Task: estimate the PET-OMat-S (machine-learned potential) result for C6Hf4NbTa in C2/m, No. 12.
Answer: volume 12.1 Å³/atom

Task: estimate the G0W0+BSE result for AgGaCl3Br in P1.
Answer: binding energy of the lowest direct exciton 1.142 eV, energy of the lowest bright exciton 5.002 eV and refractive index at 589 nm with excitons 1.748

Q: What does r²SCAN give for AuHfNiTi in P4mm, No. 99?
A: The volume is 16.3 Å³/atom.

Task: estimate the HSE result for Cd4HgS4Te in Imm2, No. 44 (-2% biaxial strain in the (001) plane).
Answer: calculated band gap 0.91 eV

Q: What does HSE12s give for AgCu7 in Fm-3m, No. 225 (remark: without LO-TO splitting)?
A: The highest zone-center phonon frequency is 232 cm-1.

Task: estimate the optB86b-vdW result for GeHfLa in P4/nmm, No. 129.
Answer: volume 24.7 Å³/atom

Task: estimate the MACE-MPA-0 (machine-learned potential) result for CGa2Mn2Y in P4/mmm, No. 123.
Answer: shear modulus (Hill average) 78.39 GPa, Young's modulus (Hill average) 193.2 GPa, elastic constant C11 244.8 GPa, elastic constant C12 75.83 GPa, elastic constant C13 67.00 GPa and elastic constant C33 184.7 GPa

Q: What does PET-OMat-S+D3(BJ) (machine-learned potential) give for CrSiTe3 (chromium silicon telluride) in R-3, No. 148 (+0.8% uniaxial strain along [1-100])?
A: The volume is 26.0 Å³/atom.

Task: estimate the GGA-PBEsol result for NaScSe2 in P-3m1, No. 164.
Answer: volume 22.7 Å³/atom

Q: What does r2SCAN+D3(BJ) give for GaInSTe in P-3m1, No. 164 (-0.5% biaxial strain in the (0001) plane) (remark: without LO-TO splitting)?
A: The highest zone-center phonon frequency is 285 cm-1.

Q: What does optB88-vdW give for C2N3Ru3Ta2 in P3m1, No. 156?
A: The density of states within about 0.2 eV of the Fermi level is 0.525 states/eV per atom.

Q: What does r2SCAN+D3(BJ)-ATM give for HfO8Si2Ti in C222, No. 21?
A: The volume is 10.6 Å³/atom.

When unstrained Se (P3121) is measured, the band gap is 1.79 eV.
Q: What does HSE06+D3(BJ) give for trigonal selenium (-1% biaxial strain in the (0001) plane)?
A: The calculated band gap is 1.53 eV.

Task: estimate the SCAN+rVV10 result for BrCl4IRb2Se in I4mm, No. 107.
Answer: volume 30.4 Å³/atom

Task: estimate the PET-OMAD-S (machine-learned potential) result for Cu2RhTi in I4/mmm, No. 139.
Answer: volume 12.8 Å³/atom

Q: What does MACE-MPA-0 (machine-learned potential) give for ReRh2 in Immm, No. 71?
A: The volume is 14.3 Å³/atom.